Computed values

Calculations on MgTe (P42/mnm) (at 300 K) with r2SCAN+rVV10 yield a phonon frequency below which 50% of the heat is carried for a grain size of 100 nm of 46 1/cm and a phonon frequency below which 90% of the heat is carried for a grain size of 100 nm of 91 1/cm.
Calculations on ZnYAsO (P4/nmm, no. 129) (600 K) with r²SCAN yield a phonon frequency below which 50% of the heat is carried for a grain size of 100 nm of 87 1/cm and a phonon frequency below which 90% of the heat is carried for a grain size of 100 nm of 434 1/cm.
Calculations on La₂Se₃ (Pnma, no. 62) (600 K) with r2SCAN+rVV10 yield a phonon frequency below which 50% of the heat is carried for a grain size of 100 nm of 56 1/cm and a phonon frequency below which 90% of the heat is carried for a grain size of 100 nm of 124 1/cm.
With r2SCAN+rVV10, we obtain for TlV₃O₁₂Se₂ (P6₃, no. 173) (300 K) a phonon frequency below which 50% of the heat is carried for a grain size of 100 nm of 120 1/cm and a phonon frequency below which 90% of the heat is carried for a grain size of 100 nm of 312 1/cm.